* bare hexagonal La2O3(0001), C atom (in C2H6N; bonded to 3 H and N, and to La of the surface; C-N 1.47 Å, C-surface La 3.06 Å) of the adsorbed product of the step Hf(NMe2)4 → Hf(NMe2)3* + NMe2*, coverage 0.83 per nm²: r2SCAN ΔSCF on r2SCAN+rVV10 geometries (remark: its lab check passed, but had no case like this; the product may have lower forms; a little less sure, as it converged slowly) C 1s core-electron binding energy (CEBE) from the adsorbate-free substrate's vacuum level on a scale anchored to one measured line 289.83 eV
* bare Ru(0001), C atom (bonded to H, O and C, and to 2 Ru of the surface) of intact adsorbed butanal, coverage 0.99 per nm²: RPBE ΔSCF on r2SCAN+rVV10 geometries (remark: its lab check passed, but had no case like this) C 1s binding energy (referenced to the Fermi level, calibrated to one measured line) 285.55 eV
* (111) surface of iridium with 25% of its fcc hollows occupied by oxygen in a 2×2 superstructure, C atom (in CO; bonded to O, and to Ir of the surface) of reacted CoCp(CO)2 (split into C6H5CoO (on Ir) and CO (on Ir)), adsorbed at a surface density of 0.98 × 10¹⁴ per cm²: PBEsol ΔSCF on r2SCAN+rVV10 geometries (remark: its lab check passed, but had no case like this; other products may be lower) C 1s binding energy (referenced to the Fermi level, calibrated to one measured line) 286.20 eV
* hydroxyl-covered monoclinic ZrO₂(-111) with a bridging OH density of 4.5 × 10¹⁴ cm⁻², C atom (in C2H5S; bonded to 3 H and C) of the adsorbed product of the step OH* + EtSH → SEt* + H2O, adsorbed at a surface density of 0.75 × 10¹⁴ per cm²: r2SCAN ΔSCF on r2SCAN+rVV10 geometries (remark: its lab check passed, but had no case like this; the product may have lower forms) C 1s core-electron binding energy (CEBE) from the adsorbate-free substrate's vacuum level on a scale anchored to one measured line 289.22 eV
* amorphous SiO₂ with a surface OH density of 4.1 nm⁻², C atom (in C7H8OSi; bonded to 3 H and O) of the adsorbed product of the step O-H* + O-SiPh(OMe)2* → (O)2SiPh(OMe)* + MeOH (earlier: SiPh(OMe)3 binds at O-H and loses OMe as MeOH), adsorbed at a surface density of 0.69 × 10¹⁴ per cm²: HSE06 ΔSCF on r2SCAN+rVV10 geometries (remark: its lab check passed, but had no case like this; one small patch, and a learned potential made the glass; the surface is metastable, as it has a lower form; the product may have lower forms) C 1s core-electron binding energy (CEBE) from the adsorbate-free substrate's vacuum level on a scale anchored to one measured line 292.35 eV
* amorphous InGaZnO₄ with a surface OH density of 6.9 nm⁻², C atom (in C2H6Al; bonded to 3 H and Al; one of 2 alike) of reacted AlMe3 (split into C2H6Al (on O) and CH3 (on Ga)), adsorbed at a surface density of 0.86 × 10¹⁴ per cm²: PBEsol ΔSCF on r2SCAN+rVV10 geometries (remark: its lab check passed, but had no case like this; one small patch, and a learned potential made the glass; the surface is metastable, as it has a lower form; other products may be lower) C 1s core-electron binding energy (CEBE) from the adsorbate-free substrate's vacuum level on a scale anchored to one measured line 288.24 eV
* Mo(110), with half a layer of O in threefold hollows (2×1), C atom (in C3H9Si; bonded to 3 H and Si; one of 3 alike) of reacted SiMe3Cl (split into C3H9Si (on O) and Cl (on Mo)), coverage 0.89 per nm²: PBEsol ΔSCF on r2SCAN+rVV10 geometries (remark: its lab check passed, but had no case like this; other products may be lower) C 1s binding energy (referenced to the Fermi level, calibrated to one measured line) 284.03 eV
* clean C54-TiSi₂(001) slab, C atom (in C8H24N4Ta; bonded to 3 H and N; one of 7 alike) of reacted Ta(NMe2)5 (split into C8H24N4Ta (on Si and Ti) and C2H6N (on Ti)), adsorbed at a surface density of 0.64 × 10¹⁴ per cm²: RPBE ΔSCF on r2SCAN+rVV10 geometries (remark: its lab check passed, but had no case like this; the thin slab distorts; the surface is metastable, as it has a lower form; other products may be lower) C 1s binding energy (referenced to the Fermi level, calibrated to one measured line) 285.53 eV
* gaseous pivalic acid (tBuCOOH), C atom (bonded to 3 H and C; one of 3 alike), isolated molecule: HSE06 ΔSCF on r2SCAN+rVV10 geometries C 1s XPS binding energy on the vacuum scale with single-line experimental calibration 290.71 eV, ΔBE(C 1s) vs. gas-phase CH₄ (reference C bonded to 4 H) -0.13 eV
* adsorbate-free W(110), C atom (bonded to H and 2 C, and to W of the surface; one of 3 alike) of intact adsorbed aniline, adsorbed at a surface density of 0.88 × 10¹⁴ per cm²: RPBE ΔSCF on r2SCAN+rVV10 geometries (remark: its lab check passed, but had no case like this) C 1s binding energy (referenced to the Fermi level, calibrated to one measured line) 284.21 eV
* TaN(100) (cubic, clean, distorted), C atom (in C3H9Si; bonded to 3 H and Si; one of 3 alike) of reacted SiHMe3 (split into C3H9Si (on N) and H (on Ta)), adsorbed at a surface density of 0.65 × 10¹⁴ per cm²: r2SCAN ΔSCF on r2SCAN+rVV10 geometries (remark: its lab check passed, but had no case like this; the thin slab distorts; the surface is metastable, as it has a lower form; the slab is probably too thin, so it may be 0.4 eV off; other products may be lower) C 1s binding energy (referenced to the Fermi level, calibrated to one measured line) 285.08 eV
* clean monoclinic HfO₂(-111) slab, C atom (bonded to O and 2 C, and to O of the surface) of intact adsorbed hexafluoroacetylacetone (enol), adsorbed at a surface density of 0.76 × 10¹⁴ per cm²: PBEsol ΔSCF on r2SCAN+rVV10 geometries (remark: its lab check passed, but had no case like this; at best metastable, as a reacted form is lower) C 1s core-electron binding energy (CEBE) from the adsorbate-free substrate's vacuum level on a scale anchored to one measured line 294.13 eV
* bare Cu(111), C atom (in C2H5S; bonded to 3 H and C) of the adsorbed product of the step EtSH → SEt* + H* (EtSH dissociates at a bond to H), coverage 1.14 per nm²: PBEsol ΔSCF on r2SCAN+rVV10 geometries (remark: its lab check passed, but had no case like this; the product may have lower forms) C 1s binding energy (referenced to the Fermi level, calibrated to one measured line) 284.53 eV
* bare AlN(10-10), C atom (bonded to H and 2 C, and to Al of the surface) of intact adsorbed MgCp2, coverage 1.08 per nm²: r2SCAN ΔSCF on r2SCAN+rVV10 geometries (remark: its lab check passed, but had no case like this; partly dissociated, with a bond stretched by over 18%) C 1s core-electron binding energy (CEBE) from the adsorbate-free substrate's vacuum level on a scale anchored to one measured line 289.64 eV
* hydroxylated (0001) surface of α-Al₂O₃ with a bridging OH density of 15.3 nm⁻², C atom (bonded to 2 H, C and Ga; one of 3 alike) of intact adsorbed GaEt3, adsorbed at a surface density of 0.73 × 10¹⁴ per cm²: r2SCAN ΔSCF on r2SCAN+rVV10 geometries (remark: its lab check passed, but had no case like this) C 1s core-electron binding energy (CEBE) from the adsorbate-free substrate's vacuum level on a scale anchored to one measured line 287.91 eV
* gaseous thiophene, C atom (bonded to H and 2 C; one of 2 alike), isolated, in vacuum: PBEsol ΔSCF on r2SCAN+rVV10 geometries C 1s XPS binding energy on the vacuum scale with single-line experimental calibration 290.52 eV, ΔBE(C 1s) vs. gas-phase CH₄ (reference C bonded to 4 H) -0.32 eV
* adsorbate-free CoSi₂(111) cut to expose an intact Si-Co-Si sandwich layer, C atom (bonded to O and W, and to 2 Si and Co of the surface) of intact adsorbed W(CO)6, adsorbed at a surface density of 0.91 × 10¹⁴ per cm²: r2SCAN ΔSCF on r2SCAN+rVV10 geometries (remark: its lab check passed, but had no case like this; partly dissociated, with a bond stretched by over 18%; at best metastable, as a reacted form is lower) C 1s binding energy (referenced to the Fermi level, calibrated to one measured line) 284.56 eV
* gaseous tetrakis(isocyanato)silane (Si(NCO)4), C atom (bonded to O and N; one of 4 alike), isolated, in vacuum: HSE06 ΔSCF on r2SCAN+rVV10 geometries C 1s XPS binding energy on the vacuum scale with single-line experimental calibration 295.97 eV, ΔBE(C 1s) vs. gas-phase CH₄ (reference C bonded to 4 H) 5.13 eV
* gaseous diethoxy(methyl)silane (SiHMe(OEt)2), C atom (bonded to 3 H and C; one of 2 alike), isolated, in vacuum: PBEsol ΔSCF on r2SCAN+rVV10 geometries C 1s XPS binding energy on the vacuum scale with single-line experimental calibration 290.64 eV, ΔBE(C 1s) vs. gas-phase CH₄ (reference C bonded to 4 H) -0.20 eV
* gaseous hexafluoroacetylacetone (enol) (Hhfac), C atom (bonded to O and 2 C; C-O 1.23 Å, C-C 1.43 to 1.54 Å), isolated, in vacuum: RPBE ΔSCF on r2SCAN+rVV10 geometries C 1s XPS binding energy on the vacuum scale with single-line experimental calibration 294.11 eV, ΔBE(C 1s) vs. gas-phase CH₄ (reference C bonded to 4 H) 3.27 eV